{"compound": "amorphous InGaZnO4", "system": "In atom (bonded to 4 O and 1 H; to 5 O without the defect; 2.01 Å from the defect) at an O vacancy holding one H (charge +1; as H on metal; the missing O was bonded to 1 In and 2 Zn; nearest metals Zn at 2.0 Å, In at 2.1 Å, Zn at 2.3 Å, Ga at 2.8 Å and Ga at 3.0 Å)", "method": "DFT (r2SCAN)", "remark": "such values missed their lab check, which had only other elements; a learned potential made the glass", "quadrupole coupling constant C_Q of ¹¹⁵In [MHz]": -170, "asymmetry parameter of the nuclear quadrupole interaction": 0.74}
{"compound": "V_O–N complex near the a-Al2O3/a-In3GaZn2O8 interface", "system": "in the amorphous Al2O3, 0.4 Å away from interface 1", "method": "DFT (r2SCAN)", "remark": "one site in one model; a metastable level in HSE06; the same calculation in HSE06 missed its lab check", "thermodynamic charge-state transition energy (+1/0) measured from the valence band top of amorphous In3GaZn2O8 [eV]": 0.66, "thermodynamic charge-state transition energy (0/-1) measured from the valence band top of amorphous In3GaZn2O8 [eV]": 0.63}